Computed values

crystal & symmetry & theory & remark & formation energy [eV per atom] \\
\hline
cubic Mo1 Rh1 Zr2 & Fm-3m, #225 & HSE & - & -0.53 \\
rhombohedral Li1 Rh1 S1 Se1 & R3m, #160 & WC & - & -0.74 \\
cubic Al1 Cr6 Ge1 & Pm-3, #200 & MACE-MPA-0 (machine-learned potential) & - & -0.10 \\
Ti2ZnGe & I4/mmm & HSE & - & -0.44 \\
monoclinic As1 Nb1 Sb3 Ta3 & Cm, #8 & PET-OMAD-S (machine-learned potential) & - & -0.20 \\
La3Sn & I4/mmm & HSE & doubtful: it includes the strain energy of another functional's geometry & -0.47 \\
Li3GdAs2 & P-3m1 & r²SCAN & - & -1.15 \\
monoclinic Cd1 Cl8 Hg1 Pd1 Rb2 & Cm, #8 & r²SCAN+D3(BJ)-ATM & - & -1.42 \\
orthorhombic Bi3 Ca2 & Immm, #71 & r²SCAN & - & -0.72 \\
monoclinic Sc3 Se2 Te2 & C2/m, #12 & GGA-PBEsol & - & -1.50 \\
orthorhombic Au3 Cu1 La2 & Pmm2, #25 & MACE-MPA-0 (machine-learned potential) & - & -0.71 \\
WRhCu2 & P4/mmm & WC & - & 0.32 \\
trigonal Hf1 S4 Se2 Sn2 & P-3m1, #164 & r²SCAN & doubtful: it includes the strain energy of another functional's geometry & -0.91 \\
trigonal Al2 As1 Sb1 & P3m1, #156 & MACE-MPA-0 (machine-learned potential) & - & -0.29 \\
tetragonal Ag2 Bi2 O2 S1 Se1 & P4mm, #99 & r²SCAN & doubtful: it includes the strain energy of another functional's geometry & -0.71 \\
Nb2Pd3 & Immm & SevenNet-0 (machine-learned potential) & - & -0.35 \\